DFT results

transition-state theory on rev-vdW-DF2//r2SCAN+rVV10 run on otherwise H-covered Si(110), reaction CH3* + H* → CH4(g) (recombinative desorption) at two bonded surface atoms (Si-CH3 and Si-H), 1.25 nm² cell (remark: r2SCAN+rVV10 missed its lab check on barriers) finished: log10(k/s⁻¹) from the start of the reaction path at 400 °C = -7.4, log10(k/s⁻¹) from the start of the reaction path at 600 °C = -2.7, log10(k/s⁻¹) from the start of the reaction path at 800 °C = 0.4, log10(k/s⁻¹) from the start of the reaction path at 1000 °C = 2.4